First-principles data

compound & case & theory & remark & result \\
\hline
amorphous phase of In-Ga-Zn-O with 1:2:1 cation stoichiometry & Ga atom (bonded to 5 O; to 4 O without the defect; 2.43 Å from the defect) at interstitial H (charge -1; as a hydroxyl; nearest metals Ga at 2.4 Å, In at 2.5 Å, Ga at 3.0 Å, In at 3.3 Å and Ga at 3.3 Å) & DFT-r2SCAN & such values missed their lab check; a learned potential made the glass; metals trap two of the electrons, and in HSE06 such forms are almost never as stable as charge +1; includes a lasting rearrangement of the glass & ⁷¹Ga NMR quadrupolar coupling parameter C_Q -9.0 MHz; electric field gradient asymmetry parameter 0.67 \\
InGaZnO$_4$ in the amorphous state & Ga atom (bonded to 4 O; 3.31 Å from the defect) at an O vacancy (charge +2; the missing O was bonded to 1 In, 1 Ga and 1 Zn; nearest metals Ga at 2.3 Å, In at 2.5 Å, Zn at 2.7 Å, Ga at 2.7 Å and Ga at 3.2 Å) & DFT-r2SCAN & such values missed their lab check; a learned potential made the glass & ⁷¹Ga NMR quadrupolar coupling parameter C_Q 25.1 MHz; electric field gradient asymmetry parameter 0.48 \\
amorphous In-Ga-O with In:Ga = 1:1 & Ga atom (bonded to 4 O; 3.24 Å from the defect) at interstitial H (charge -1; as H on metal; nearest metals In at 1.7 Å, In at 2.0 Å, Ga at 3.2 Å, Ga at 3.5 Å and In at 3.5 Å) & HSE06 on r2SCAN geometries & such values missed their lab check; a learned potential made the glass; usually not the lowest form at this charge; includes a lasting rearrangement of the glass & ⁷¹Ga NMR quadrupolar coupling parameter C_Q -9.9 MHz \\
amorphous phase of In-Ga-Zn-O with 1:3:2 cation stoichiometry & Ga atom (bonded to 5 O; 3.18 Å from the defect) at an O vacancy holding one H (charge -1; as H on metal; the missing O was bonded to 3 Ga; nearest metals Ga at 1.4 Å, In at 2.1 Å, Zn at 2.4 Å, Ga at 3.3 Å and Ga at 3.4 Å) & LAK on r2SCAN geometries & such values missed their lab check; a learned potential made the glass; metals trap two of the electrons, and in HSE06 such forms are almost never as stable as charge +1 & ⁷¹Ga NMR quadrupolar coupling parameter C_Q 20.7 MHz \\
amorphous In-Ga-O with In:Ga = 1:2 & Ga atom (bonded to 4 O; 3.49 Å from the defect) at interstitial H (charge +1; as a hydroxyl; nearest metals Ga at 2.4 Å, Ga at 2.5 Å, In at 2.6 Å, In at 2.9 Å and In at 3.1 Å) & LAK on r2SCAN geometries & such values missed their lab check; a learned potential made the glass & ⁷¹Ga NMR quadrupolar coupling parameter C_Q 14.3 MHz \\
amorphous In-Ga oxide (In:Ga = 1:5) & Ga atom (bonded to 4 O; 3.97 Å from the defect) at an O vacancy (charge +2; the missing O was bonded to 1 In and 2 Ga; nearest metals Ga at 2.0 Å, In at 2.4 Å, Ga at 2.5 Å, Ga at 3.4 Å and Ga at 3.7 Å) & LAK on r2SCAN geometries & such values missed their lab check; a learned potential made the glass; the structure isn't a minimum in HSE06; includes a lasting rearrangement of the glass & ⁷¹Ga NMR quadrupolar coupling parameter C_Q 13.2 MHz \\
amorphous Ga-Zn-O with Ga:Zn = 5:1 & Ga atom (bonded to 4 O; 3.62 Å from the defect) at interstitial H (charge -1; as a hydroxyl; nearest metals Zn at 2.4 Å, Ga at 2.4 Å, Ga at 2.9 Å, Ga at 3.1 Å and Ga at 3.6 Å) & HSE06 on r2SCAN geometries & such values missed their lab check; a learned potential made the glass; metals trap two of the electrons, and in HSE06 such forms are almost never as stable as charge +1; includes a lasting rearrangement of the glass & ⁷¹Ga NMR quadrupolar coupling parameter C_Q -14.2 MHz \\
amorphous In-Ga-O with In:Ga = 3:1 & Ga atom (bonded to 5 O; 2.96 Å from the defect) at an O vacancy (charge 0; the missing O was bonded to 2 In and 1 Ga; nearest metals Ga at 1.6 Å, In at 2.0 Å, In at 2.2 Å, Ga at 3.0 Å and In at 3.5 Å) & HSE06 on r2SCAN geometries & such values missed their lab check; a learned potential made the glass & ⁷¹Ga NMR quadrupolar coupling parameter C_Q 12.2 MHz \\